{"formula": "rhombohedral Be6NiZn", "sg": "R-3m", "xc": "DFT (r2SCAN)", "mean density of states in a window of roughly ±0.4 eV centred on E_F [states/eV per atom]": 0.189}
{"formula": "monoclinic Ti8C3N2", "sg": "C2/m", "case": "niobium-on-titanium substitution (next to 3 C and 1 N), 1 out of 16", "xc": "HISS", "mean density of states in a window of roughly ±0.4 eV centred on E_F [states/eV per atom]": 0.353}
{"formula": "tetragonal Zr3Fe2Ir", "sg": "P4/mmm", "case": "copper-on-iridium substitution, 1 out of 4", "xc": "hybrid DFT (HSE06)", "remark": "doubtful: the cell isn't fully relaxed", "mean density of states in a window of roughly ±0.4 eV centred on E_F [states/eV per atom]": 0.530, "spin polarization near the Fermi level [%]": -6.98, "total magnetic moment per cell [Bohr magnetons]": 11.03, "largest single-site spin moment (m_max) [Bohr magnetons]": 2.812}
{"formula": "Zr3NbS8", "sg": "R-3m", "case": "neutral S vacancy (next to 3 Zr), 24-atom cell", "xc": "HISS", "mean density of states in a window of roughly ±0.4 eV centred on E_F [states/eV per atom]": 0.378}